First-principles data

## Ca₄Pd₂PtAg in R3̄m
r2SCAN results
real dielectric function ε1(633 nm): -12
ε2 at 633 nm: 9.5

## Ag₅TeSe₂ in I4/mmm
r2SCAN+rVV10 results
real dielectric function ε1(633 nm): 3.8
ε2 at 633 nm: 10

## CuMnCr4S8 in F-43m
r2SCAN results
real dielectric function ε1(633 nm): 11
ε2 at 633 nm: 6.0

## Ba4Cu3Ga in Pmm2
r2SCAN results
real dielectric function ε1(633 nm): -4.5
ε2 at 633 nm: 15

## TaNiB in Pnma
r2SCAN results
real dielectric function ε1(633 nm): 5.2
ε2 at 633 nm: 25

## Ag₃Au₁₂In in P6̄m2
r2SCAN results
real dielectric function ε1(633 nm): -16
ε2 at 633 nm: 5.5

## SrLaSeS in R3m
r2SCAN+rVV10 results
real dielectric function ε1(633 nm): 1.3
ε2 at 633 nm: 2.8

## Rh₅In₇ in I4mm
r2SCAN results
real dielectric function ε1(633 nm): -7.3
ε2 at 633 nm: 17